We ran DFT-LDA on GeBi$_{2}$Sb$_{2}$Te$_{7}$ in P3m1 (-1% (0001) biaxial strain) and found that its theoretical band gap is 0.3 eV.
We ran GGA-PBEsol on CoCuGaSb in Pmc2$_{1}$ (-1% (001) biaxial strain) and found that its theoretical band gap is 0.0 eV.
When Ti$_{4}$ZrN$_{5}$ in R$\bar{3}$m is calculated with GGA-PBE, the theoretical band gap is 0.0 eV.
When Li$_{2}$TiWO$_{6}$ in P4/m is calculated with GGA-PBE, the theoretical band gap is 1.6 eV.
We ran LAK on BiScAl$_{2}$O$_{6}$ in I$\bar{4}$2m (external pressure of 4 GPa) and found that its theoretical band gap is 3.5 eV.
We ran HSE on InGaSbBi in R3m and found that its theoretical band gap is 0.0 eV.
When TaNb$_{3}$ in Fm$\bar{3}$m is calculated with GGA-PBE, the theoretical band gap is 0.0 eV.
When Cd2ZnS2Se in Imm2 (-1.2% uniaxial strain along [010]) is calculated with HSE06@PBE, the theoretical band gap is 2.1 eV.
When TaMoC$_{2}$ in P4/mmm (+2% strain along [110], no Poisson relaxation) is calculated with r2SCAN+D3(BJ), the theoretical band gap is 0.0 eV.
When NiAs-type CrTe in P6$_{3}$/mmc ([1$\bar{1}$00], [0001] shear strain component = +5.4%) is calculated with GGA-PBEsol, the theoretical band gap is 0.0 eV. Experiment gives unstrained CrTe (B8_1 (NiAs type), P63/mmc) a band gap of 0 eV (metallic, no gap).
When TaNb3Co8 in R3m (+3% biaxial strain in the (0001) plane) is calculated with BLYP, the theoretical band gap is 0.0 eV.
When Ti$_{3}$Se$_{2}$O$_{4}$ in C2 (-1.5% (001) biaxial strain) is calculated with DFT-LDA, the theoretical band gap is 1.3 eV.